An O atom (bonded to 3 Ga; 3.97 Å from the defect) at interstitial H (charge -1; as a hydroxyl; nearest metals Ga at 2.4 Å, In at 2.4 Å, Zn at 2.4 Å, In at 2.7 Å and Ga at 3.4 Å) in InGaZnO4 (amorphous, quench rate = 3 K/ps) was studied in HSE06 on r²SCAN geometries (remark: such values missed their lab check; a learned potential made the glass; metals trap two of the electrons, and in HSE06 such forms are almost never as stable as charge +1; includes a lasting rearrangement of the glass), where its nuclear quadrupole coupling constant C_Q of ¹⁷O equals 4.73 MHz.